Formula; Symmetry; Functional; States at the Fermi level [per eV per atom]
PtSbP; P21/c; r2SCAN meta-GGA; 0.080
RuMnTa6; I4/mmm; r2SCAN meta-GGA; 0.49
Al6Fe5Mn; Cmmm; r2SCAN meta-GGA; 0.35
InAuCu2S4; I-42m; r2SCAN meta-GGA; 0.71
YRuRhP2; I-4m2; r2SCAN meta-GGA; 0.36
CuSc3; Immm; r2SCAN meta-GGA; 0.92
In3PtNi2Y3; P-62m; r2SCAN meta-GGA; 0.90
Au2PtMg; P4/mmm; r2SCAN meta-GGA; 0.17
Ag4ZrSc5; P4/mmm; r2SCAN meta-GGA; 0.81
PdNb2Ta2; I4/mmm; r2SCAN meta-GGA; 0.79
ZnPtZr4; I422; r2SCAN meta-GGA; 0.87
ZnMgBa2; P4/mmm; r2SCAN meta-GGA; 0.74
Co12GdB6; R-3m; r2SCAN meta-GGA; 0.58
Hf3CS3; P21/m; r2SCAN meta-GGA; 0.19
Ga4ZrSc; Immm; r2SCAN meta-GGA; 0.30
MnNaRb2Br6; Fm-3m; r2SCAN+U+rVV10; 0.43
NiZn2; Cmcm; r2SCAN meta-GGA; 0.33
BiInMg14; P-6m2; r2SCAN meta-GGA; 0.35
IrNb2Ti; P42/mmc; r2SCAN meta-GGA; 0.55
Sn2PdRhLa; P4/nmm; r2SCAN meta-GGA; 0.49
Ir3Co2Fe3; Pmmm; r2SCAN meta-GGA; 0.59
Sc3AsS2; P-3m1; r2SCAN meta-GGA; 0.45
Y5CTe4; I4; r2SCAN+rVV10; 0.60
Ga2ZnSr; Pnma; r2SCAN meta-GGA; 0.37